| crystal | space group | case | method | remark | result |
|---|---|---|---|---|---|
| dissociation of adsorbed HCl into Cl and H on the mixed Al/Rh-terminated (110) surface of RhAl at a precoverage of 6.9 Cl per nm² | - | surface cell area 1.01 nm² | harmonic transition-state theory on RPBE//rev-vdW-DF2 | - | log10 of the backward rate constant in s⁻¹ (300 °C, per site at unit coverages) 4.2 |
| amorphous Ga-Zn oxide (Ga:Zn = 1:1) | - | Ga atom (bonded to 4 O; 3.23 Å from the defect) at an O vacancy holding one H (charge +1; as H on metal; the missing O was bonded to 2 Ga and 1 Zn; nearest metals Ga at 1.6 Å, Ga at 2.0 Å, Zn at 2.5 Å, Zn at 3.1 Å and Zn at 3.3 Å) | r2SCAN | such values missed their lab check; a learned potential made the glass | quadrupole coupling C_Q of ⁷¹Ga 17.4 MHz; field-gradient asymmetry η 0.46 |
| 4H-SiC | P63mc | Ga on Si's site next to interstitial F, 4H polytype, charge -1, spin 1/2, on the hexagonal site of Si, about C1 symmetry, nucleus: Ga with 3 C at 1.93 to 2.00 Å and 1 F at 1.95 Å, part of the defect, 2.51 Å from the atom with the most spin | PBEsol on HSE06 geometries | this charge is never the stable one; the isotropic part lacks core polarization | isotropic ⁶⁹Ga hyperfine coupling a -31.2 MHz; axial ⁶⁹Ga hyperfine coupling b (A∥ = a + 2b) 16.0 MHz |
| monoclinic ZrO2 | P21/c | Ge on Zr's site next to interstitial O, charge +1, spin 1/2, about C1 symmetry, nucleus: O with 1 O at 1.32 Å, 1 Ge at 1.97 Å and 2 Zr at 2.56 to 2.83 Å, part of the defect, 1.32 Å from the atom with the most spin | PBEsol on HSE06 geometries | - | isotropic ¹⁷O hyperfine coupling a -18.0 MHz; axial ¹⁷O hyperfine coupling b (A∥ = a + 2b) -70.0 MHz; quadrupole coupling eQVzz/h of ¹⁷O -11.9 MHz; net spin on the atom (in its Voronoi cell) 0.393 electrons |
| reaction Cu(hfac)(cod)* → Cu(cod)* + hfac* on Al-terminated θ-CuAl2(001) precovered with 15.9 Al per nm² | - | 1.83 nm² cell, cod: 1,5-cyclooctadiene, hfac: hexafluoroacetylacetonate | rev-vdW-DF2 | the saddle has no imaginary mode on a rigid slab | Cu-O distance in the transition state (breaking bond) 2.25 Å; zero-point correction to the forward barrier -0.01 eV |
| diamond (C) | - | arsenic–nitrogen complex (As(C)–N(C)), charge +1, spin 1/2, about Cs symmetry, nucleus: As with 1 N at 1.71 Å and 3 C at 1.77 to 1.78 Å, part of the defect, 2.71 Å from the atom with the most spin | r2SCAN on HSE06 geometries | the isotropic part lacks core polarization; in a test radical the isotropic part was over 25% off the all-electron value | isotropic ⁷⁵As hyperfine coupling a 2.10 MHz; axial ⁷⁵As hyperfine coupling b (A∥ = a + 2b) -1.45 MHz |
| hydroxylated monoclinic HfO2(001), with 7.6 bridging OH per nm² | - | O atom (bonded to H and C, and to Hf of the surface; donating an H bond to O) of intact adsorbed iPrOH, coverage 0.95 per nm² | PBEsol ΔSCF on r2SCAN+rVV10 geometries | its lab check passed, but had no case like this | core-level O 1s binding energy (from the vacuum level of the adsorbate-free surface, calibrated to one measured line) 538.33 eV; core-level O 1s binding-energy shift (relative to the substrate's own line) 2.93 eV |
| the gas-phase ion-pair formation e⁻ + B(NH2)(NHtBu)2 → B(NHtBu)2⁺ + NH2⁻ + e⁻ | - | - | B2GP-PLYP-D3(BJ)//ωB97X-D3(BJ) | not checked against measurements | thermochemical threshold energy at 0 K 9.21 eV |
| α-cristobalite SiO2(101) surface with 4.9 single silanol groups per nm² | - | band of the symmetric C-H stretch of CH2 bonded to C and O (the lower in wavenumber of 2 such; one mode per cell) at the reacting site after the step O-HfCl3* + glycol → O-HfCl2(OCH2CH2OH)* + HCl (earlier: HfCl4 binds at O-H and loses Cl as HCl), cell area 1.6 nm² | PBEsol | not checked against measurements; another conformer than in r2SCAN+rVV10; the product may have lower forms | infrared intensity (per cell, field normal to the surface) 15 km/mol |
| ZrN | Fm-3m | iron diffusing by the vacancy mechanism, N-substitutional, in a pair with V_N, rich limits at Δμi = 0 or zero vacancy formation energy, whichever is reached first, without other compounds | PBEsol on r2SCAN geometries | the same calculation in r2SCAN missed its lab check; diffusion in real samples may be far faster | activation energy of diffusion with equilibrium vacancies (Zr-rich) 2.69 eV; activation energy of diffusion with equilibrium vacancies (N-rich) 5.66 eV |
| gaseous ZrC10H27N3Si in the saturated vapor over solid Zr2(C6H15NSi)2(NMe2)4 (C6H15NSi has SMILES CC(C)(C)[Si](C)(C)[N-2]) | - | molecular crystal, sp. gr. P21/c, Z(primitive) = 2 | r2SCAN+rVV10//rev-vdW-DF2 | the same calculation in rev-vdW-DF2 missed its lab check on differences between like compounds; melting and decomposition are ignored | mole fraction (at the temperature where the vapor pressure is 1 Torr) 2.2e-21 |
| ordered Hf0.5Zr0.5O2 | Pc | lanthanum–silicon complex (La(Zr)–Si(Hf)), chemically ordered alloy, most stable configuration at every charge state | r2SCAN | not checked against measurements | relaxation volume (charge -1, Fermi level at the valence band top) 15.8 Å³; relaxation volume (charge -1, Fermi level at the conduction band bottom) 13.7 Å³; slope of the formation energy with tensile biaxial strain in the (001) plane (charge -1, Fermi level at the valence band top) -323 meV/%; slope of the formation energy with tensile strain under uniaxial stress along [100] (charge -1, Fermi level at the valence band top) -103 meV/% |
| hydroxylated w-ZnO(10-10), 3.0 OH_t + 3.0 OH_b + 3.0 H2O per nm² | - | C atom (in C3H9Si; bonded to 3 H and Si; one of 3 alike) of the adsorbed product of the step O-H* + SiMe3(NMe2) → O-SiMe3* + HNMe2, surface coverage 0.75 nm⁻² | HSE06 ΔSCF on r2SCAN+rVV10 geometries | not checked against measurements; the product may have lower forms | core-level C 1s binding-energy shift (relative to C bonded to 3 H and Si in gaseous SiMe3(NMe2)) -0.98 eV |
| the gas-phase dissociative ionization e⁻ + IrCp(vtms)(CO) → IrCp(CO)⁺ + SiMe3(vinyl) + 2 e⁻ | - | vtms: vinyltrimethylsilane | ωB97M-V//ωB97X-D3(BJ) | not checked against measurements | thermochemical threshold energy at 0 K 9.58 eV |
| Zn at the Σ9 (114)[1-10] symmetric tilt grain boundary in fcc Rh | - | 0.82 solute atoms per nm² | PBEsol | the same calculation in r2SCAN missed its lab check | segregation energy from its most stable site in bulk Rh (negative if bound) (most stable site) -0.28 eV |
| short-circuited Au(001)/PbTiO3(001)/Au(001) capacitor with a tetragonal P4mm film | - | 16 cation-containing layers, TiO2/PbO lower/upper terminations, face-centred cubic Au strained into registry with the film, atomically abrupt, monodomain, after spontaneous down-to-up polarization reversal | TASK on r2SCAN+rVV10 geometries | not checked against measurements; the electrode is strained by up to 5.7% | out-of-plane electric field in the film (negative if it opposes the polarization) -3.1 MV/cm |
| β-Ga2O3 | C2/m | N on O's site next to Sn on Ga's site, charge +1, spin 1/2, on the Ga site with 6 O at a mean 2.00 Å and the O site with 3 Ga at a mean 1.87 Å, about Cs symmetry, nucleus: Sn with 5 O at 2.03 to 2.11 Å and 1 N at 2.05 Å, part of the defect, 2.05 Å from the atom with the most spin | DD-PBE0 on HSE06 geometries | the isotropic part lacks core polarization | isotropic ¹¹⁹Sn hyperfine coupling a 341 MHz; axial ¹¹⁹Sn hyperfine coupling b (A∥ = a + 2b) 10.3 MHz |
| amorphous SiOCN with 11% H (modelled as Si40O40N18C10H14) | - | reaction Si-N + CH3OH → Si-OCH3 + H-N of one molecule with one Si-N bond, at one 1.78 Å bond picked as typical, with the attacked Si bonded to 1 O, 2 N and 1 C, and the leaving N to 3 Si at angles of 109° and 126° to the bond | rev-vdW-DF2 on r2SCAN+rVV10 geometries | not checked against measurements; the glass is a bond-switching model | energy of the molecule beside the bond before it reacts (relative to the free gas and the empty glass) -0.06 eV |
| non-centrosymmetric orthorhombic Pca21 ZrO2 co-substituted with N on 1.56% of the anion positions and Cl on 1.56% of the anion positions | - | unstressed Zr32O62NCl supercell, single-domain, long axis labelled 1, positive 3 along the polarization relative to the fluorite parent phase | HSE06 | not checked against measurements | elastic constant C11 340 GPa; elastic constant C22 390 GPa; elastic constant C33 384 GPa; elastic constant C23 125 GPa; elastic constant C13 91 GPa; elastic constant C12 128 GPa |
| non-crystalline Ga-Zn oxide of metal composition Ga:Zn = 1:5 | - | Zn atom (bonded to 3 O and 1 H; to 4 O without the defect; 1.74 Å from the defect) at an O vacancy holding two H (charge +2; as one H on metal and a hydroxyl; the missing O was bonded to 4 Zn; nearest metals Zn at 1.9 Å, Zn at 2.0 Å, Zn at 2.4 Å, Zn at 2.7 Å and Zn at 3.5 Å) | HSE06 on r2SCAN geometries | such values missed their lab check; a learned potential made the glass | quadrupole coupling C_Q of ⁶⁷Zn 22.5 MHz |
| Pd | Fm-3m | In solute substituting for Pd at the edge dislocation with Burgers vector 1/2⟨110⟩, b = 1/2⟨110⟩, line direction ⟨112⟩, slip plane (111), defect spacing of 9.5 Å along the line | PBEsol | the same calculation in r2SCAN missed its lab check in other metals | binding energy to the dislocation (positive if they attract) 0.19 eV |
| gas-phase dissociative ionization e⁻ + SnCl3(NMe2) → SnCl3⁺ + NMe2 + 2 e⁻ | - | - | CCSD(T)//ωB97X-D3(BJ) | not checked against measurements | thermochemical threshold energy at 0 K 11.29 eV |
| CdTe | - | substitutional titanium on the cadmium site (Ti(Cd)) | G0W0@r2SCAN + r2SCAN+rVV10 relaxation energies | spin-orbit coupling matters here, and is left out; less sure for a partly filled d or f shell; not converged with the cell's size; not checked against measurements | transition level above valence band (+2/+1) 0.62 eV |
| MgZnO2 (Pmc21) with In on 12.5% of the Mg sites (2.6×10²¹ cm⁻³) | - | ordered alloy, periodic array of neutral dopants, at the undoped r2SCAN lattice, no spin-orbit coupling | TASK on r2SCAN geometries | the same calculation in HSE06 missed its lab check | computed change in the band gap (undoped host with as many electrons in jellium) -0.184 eV; rise of the absorption edge (undoped host with as many electrons in jellium) 1.350 eV; optical effective mass (undoped host with as many electrons in jellium) 0.593 m_e; unscreened plasma energy (undoped host with as many electrons in jellium) 2.48 eV |